First-principles data

With HSE06, we obtain for substitutional Pt_Si near the interface of Si3N4 with an Si(001) substrate (3.9 Å deep in Si, measured from interface 1) (remark: one site in one model; one charge is only metastable) a transition level above valence band of Si (+2/+1) of -0.18 eV and a transition level above valence band of Si (-1/-2) of 1.37 eV.

Calculations on interstitial fluorine near the Si(001)/SiO2 interface (model 2) (d = 1.3 Å into Si from interface 1, 2-fold Si coordination for q = +1, 1-fold for q = -1) with TASK (remark: one site in one model; includes a wider rearrangement of the stack; its rebonding leaves an atom further out short of a bond; the defect moves or rebonds away from this site; its depth differs with its charge; the same calculation in HSE06 missed its lab check) yield a transition level above valence band of Si (+1/-1) of 0.22 eV.

Calculations on interstitial O in the HfO2/Si(001) interface region (0.9 Å into the amorphous HfO2 from interface 2, the lower (001) face of Si against HfO2, bonded to 1 Hf + 1 Si at charge 0, bonded to 1 Hf + 1 Si at charge -2) with HSE06 (remark: one site in one model; one charge is only metastable; its rebonding leaves an atom further out short of a bond; the defect moves or rebonds away from this site; this method missed its lab check) yield a transition level above valence band of Si (0/-1) of 3.29 eV, a transition level below conduction band of Si (0/-1) of -2.16 eV, a transition level above valence band of amorphous HfO2 (0/-1) of 6.13 eV and a transition level below conduction band of amorphous HfO2 (0/-1) of -0.57 eV.

Calculations on a near-interface V_O–H complex for HfO2/SiO2 on Si(001) in model 2 (d = 0.8 Å from interface 1 (upper Si(001)/a-SiO2 interface) into amorphous SiO2) with r2SCAN (remark: one site in one model; the passivant doesn't stay bonded at the defect; its depth differs with its charge; the same calculation in HSE06 missed its lab check) yield a transition level above valence band of Si (+1/-1) of 0.34 eV.